Calculated properties

r²SCAN predicts that Co2BeGe (No. 225) has a nearest-neighbour bond length d(Co–Be) of 2.36 Å and a nearest-neighbour bond length d(Co–Ge) of 2.36 Å.
r²SCAN+U gives LiCeSnBr6 (No. 163) a nearest-neighbour bond length d(Li–Br) of 2.77 Å, a nearest-neighbour bond length d(Ce–Br) of 2.92 Å and a nearest-neighbour bond length d(Sn–Br) of 2.99 Å.